DFT results

BaSr$_{3}$Si$_{2}$ (Pmc2$_{1}$), evaluated at temperature T = 300 K by DFT (r2SCAN) → lattice thermal conductivity within one 100 nm grain (a) 0.93 W/(m K), lattice thermal conductivity within one 100 nm grain (b) 0.80 W/(m K), lattice thermal conductivity within one 100 nm grain (c) 0.80 W/(m K)
CaIn$_{2}$F$_{8}$ (C2/m), evaluated at temperature T = 300 K by DFT (r2SCAN) → lattice thermal conductivity within one 100 nm grain (a) 2.3 W/(m K), lattice thermal conductivity within one 100 nm grain (b) 2.2 W/(m K), lattice thermal conductivity within one 100 nm grain (c) 1.7 W/(m K)
MnAlF$_{5}$ (C2/c), evaluated at temperature T = 300 K by r²SCAN+U → lattice thermal conductivity within one 100 nm grain (a) 3.0 W/(m K), lattice thermal conductivity within one 100 nm grain (b) 1.6 W/(m K), lattice thermal conductivity within one 100 nm grain (c) 3.5 W/(m K)
CaVP$_{2}$O$_{7}$ (P$\bar{1}$), evaluated at temperature T = 300 K by r²SCAN+U → lattice thermal conductivity within one 100 nm grain (a) 2.2 W/(m K), lattice thermal conductivity within one 100 nm grain (b) 3.0 W/(m K), lattice thermal conductivity within one 100 nm grain (c) 2.4 W/(m K)